DFT results

DFT (r2SCAN) run on wurtzite GaN in P63mc, B on Ga's site next to In on Ga's site, in its lowest form at each charge (remark: not checked against measurements) finished: V_rel (q = 0) = -5.9 Å3, biaxial strain coefficient of the formation energy, (001) plane, tensile strain positive, charge state q = 0 = 104 meV/%, lowest slope of formation energy vs. tensile strain among defect orientations, uniaxial stress along [100], charge 0 = 25 meV/%, maximum ∂E_form/∂ε over orientations, uniaxial tension along [100] with lateral relaxation, charge state 0 = 42 meV/%
DFT (r2SCAN) run on monoclinic ZrO2, substitutional scandium on the zirconium site adjacent to a vacancy on the oxygen sublattice, in its lowest form at each charge (remark: not checked against measurements) finished: relaxation volume ΔV_rel of the +1 charge state, Fermi energy at the valence band edge = -1.6 Å3, V_rel (q = +1, EF = CBM) = -1.5 Å3, gradient of formation energy against tensile biaxial strain, (001) plane, charge +1, p-type limit (EF at VBM) = 38 meV/%, formation energy change per unit tensile strain under [100] uniaxial stress, q = +1, EF at the valence band maximum = 18 meV/%